Computed values

Calculations on the gas-phase dissociative ionization e⁻ + LaCp → La + Cp⁺ + 2 e⁻ with ωB97M-V//ωB97X-D3(BJ) (remark: not checked against measurements; a ground state's spin is unsure; spin-contaminated; an atom's spin-orbit lowering may be too small) yield a thermochemical threshold E_th(0 K) of 12.40 eV.
With PBE0-D3(BJ)//ωB97X-D3(BJ), we obtain for the gas-phase ion-pair formation e⁻ + RuF2(OH) → RuF2⁺ + OH⁻ + e⁻ (remark: not checked against measurements) a thermochemical threshold E_th(0 K) of 11.16 eV.
With r²SCAN-D4//ωB97X-D3(BJ), we obtain for the gas-phase dissociative electron attachment e⁻ + PCl2(SMe) → PCl2 + SMe⁻ (remark: not checked against measurements) a thermochemical threshold E_th(0 K) of 0.84 eV.
Calculations on the gas-phase dissociative electron attachment e⁻ + AsHMe → AsH + CH3⁻ with B2GP-PLYP-D3(BJ)//ωB97X-D3(BJ) (remark: not checked against measurements) yield a thermochemical threshold E_th(0 K) of 2.48 eV.